{"formula": "BaAg2VSe2S2", "sg": "C2, monoclinic", "xc": "mBEEF", "net magnetic moment [μB/atom]": 0.1}
{"formula": "Ru2CoAl3(100) slab", "sg": "P4/nmm, tetragonal", "case": "4.1-Å-thick slab", "xc": "r2SCAN meta-GGA", "net magnetic moment [μB/atom]": 0.4}
{"formula": "Cu4MnSe4", "sg": "I-42m", "xc": "HSE06 hybrid DFT", "net magnetic moment [μB/atom]": 0.3}
{"formula": "Fe4Co(010) slab", "sg": "Fmmm, orthorhombic", "case": "7.9-Å-thick slab", "xc": "HSE06 hybrid DFT", "net magnetic moment [μB/atom]": 2.7}
{"formula": "MnFe2PdNi2", "case": "thin film exposing the (110) face, ≈7 Å thick, Mn → Pt substitution at the outermost Mn sites", "xc": "HSE06 hybrid DFT", "net magnetic moment [μB/atom]": 1.8}
{"formula": "VNi", "sg": "Pmma, orthorhombic", "xc": "r2SCAN meta-GGA", "net magnetic moment [μB/atom]": 0.3}
{"formula": "rocksalt MnS", "xc": "DFT-LDA", "net magnetic moment [μB/atom]": 1.9}
{"formula": "MnRhSb", "sg": "F-43m", "case": "(110) surface, 6.4 Å film", "xc": "HSE06 hybrid DFT", "net magnetic moment [μB/atom]": 1.6}
{"formula": "BaCuCrTe3", "sg": "P21/m, monoclinic", "xc": "DFT (PBEsol)", "net magnetic moment [μB/atom]": 0.5}
{"formula": "MnCo2Bi3S6", "sg": "C2/m", "xc": "HISS", "net magnetic moment [μB/atom]": 0.4}
{"formula": "Ti2CoGa3(10-10) slab", "sg": "P63/mmc, hexagonal", "case": "13.0-Å-thick slab", "xc": "DFT (PBEsol)", "net magnetic moment [μB/atom]": 0.2}
{"formula": "Zr2VSe6", "sg": "R-3", "case": "sheet, 1 layer", "xc": "HSE06+D3(BJ)", "net magnetic moment [μB/atom]": 0.1}
{"formula": "Pt6Ni5Al", "sg": "C2/m", "case": "(100) surface, 12.9 Å film", "xc": "HSE06 hybrid DFT", "net magnetic moment [μB/atom]": 0.6}
{"formula": "Fe2PdNi6", "case": "thin film exposing the (001) face, thickness ≈ 7 Å, indices referred to the ordered cell", "xc": "DFT-LDA", "net magnetic moment [μB/atom]": 1.1}
{"formula": "UPtGe", "sg": "Imm2", "xc": "r2SCAN meta-GGA", "net magnetic moment [μB/atom]": 0.8}
{"formula": "YNiO3(100) slab", "sg": "Pnma, orthorhombic", "case": "8.2-Å-thick slab", "xc": "r2SCAN+rVV10", "net magnetic moment [μB/atom]": 0.2}